Computed values

Calculations on ordered AlSe0.5S0.5 [P3m1, no. 156] with PBE+D3(BJ) yield a calculated widest gap near the Fermi level of 1.206 eV and a calculated gap between filled and empty levels of 1.206 eV. With WC, we obtain for the (110) face of roquesite (CuInS2) (film thickness 5.9 Å) a surface energy of 0.6 J/m2. Calculations on a neutral Co vacancy (V_Co) in CoNiCu [I4mm, no. 107] (simulation box of 27 atoms) with DFT-PBEsol yield a density of states within about 0.4 eV of the Fermi level of 1.000 states/eV per atom, a spin polarisation near the Fermi level of -60.31 %, a net spin moment of the cell of 17.94 μB and a largest spin moment on one atom of 1.759 μB. Calculations on cubic perovskite CsHgF3 with DFT-PBE yield a shear modulus (Hill average) of 16.65 GPa, a Young's modulus (Hill average) of 44.88 GPa, an elastic constant C11 of 80.44 GPa, an elastic constant C12 of 33.69 GPa and an elastic constant C44 of 13.23 GPa.